At the r2SCAN+D3(BJ) level, a neutral gallium-site vacancy (site 2 of 3) in ordered In0.25Ga0.75Te0.5S0.5 (space group P3m1, trigonal) (supercell size: 32 atoms, reference: pure elements) shows a formation energy of 2.44 eV.

According to LDA, a neutral boron-on-ruthenium antisite (site 2 of 2) in OsRu3B8 (space group Amm2, orthorhombic) (supercell size: 36 atoms, reference: pure elements) has a formation energy of 4.28 eV.

According to PBEsol, neutral interstitial lithium in Ga5BAs6 (space group P3m1, trigonal) (supercell size: 48 atoms, reference: pure elements) has a formation energy of -0.40 eV.

According to PBEsol, a neutral gallium-site vacancy in GaAl2Sb3 (space group Cm, monoclinic) (supercell size: 36 atoms, reference: pure elements) (remark: doubtful) has a formation energy of 2.26 eV.